Computed values

1. Cd₂GeSiAs₄ [I4̄, #82]: HSE06 with spin-orbit coupling where it matters, averaged at 300 K, over all directions direction-averaged hole mass from HSE06 0.27 m_e
2. BaGe₂P₂ [P4₂mc, #105]: HSE06 with spin-orbit coupling where it matters, averaged at 300 K, over all directions direction-averaged hole mass from HSE06 0.35 m_e
3. ZnBeS2 [R3m], carriers: holes: HSE06 with spin-orbit coupling where it matters, averaged at 300 K, over all directions direction-averaged hole mass from HSE06 0.79 m_e
4. CuAu-I ordered InGaAs2 [P-4m2]: HSE06 with spin-orbit coupling where it matters, averaged at 300 K, over all directions direction-averaged hole mass from HSE06 0.32 m_e
5. SrPo [Fm3̄m, #225]: HSE06 with spin-orbit coupling where it matters, averaged at 300 K, over all directions direction-averaged hole mass from HSE06 0.38 m_e
6. wurtzite-kesterite Cu₂ZnSiS₄: HSE06 with spin-orbit coupling where it matters, averaged at 300 K, over all directions direction-averaged hole mass from HSE06 1.65 m_e
7. Cd2SeS [P3m1]: HSE06 with spin-orbit coupling where it matters, averaged at 300 K, over all directions direction-averaged hole mass from HSE06 0.65 m_e
8. ordered In₀.₅Ga₀.₅N [Pmc2₁, #26]: HSE06 with spin-orbit coupling where it matters, averaged at 300 K, over all directions direction-averaged hole mass from HSE06 0.89 m_e